DFT results

Crystal, Symmetry, Functional, Direction-averaged hole mass [m_0]
orthorhombic PbOHCl, Pnma, "r²SCAN, averaged at 300 K, over all directions", 1.64
orthorhombic TiIn2O5, Pnma, "r²SCAN, averaged at 300 K, over all directions", 5.27
tetragonal AlRb2F5, P4/mmm, "r²SCAN, averaged at 300 K, over all directions", 25.79
hexagonal GaYO3, P63cm, "r²SCAN, averaged at 300 K, over all directions", 3.83